Simulation summary

compound, system, theory, remark, d_min(Hf–O) [Å], maximum Hf–O bond length [Å], Hf–F(ads) bond length [Å]
hydroxylated (1̄11) surface of monoclinic HfO₂ with 2.3 terminal and 2.3 bridging OH groups per nm², "surface Hf atom (bonded to 6 O, and to F of the adsorbate; 1.7 Å below the adsorbate-free surface's top heavy atom; one of 2 alike) beside reacted ClF3 (split into ClF2 (on Hf) and F (on Hf)), adsorbed at an areal density of 0.76/nm²", r2SCAN+rVV10, other products may be lower, 2.10, 2.34, 2.02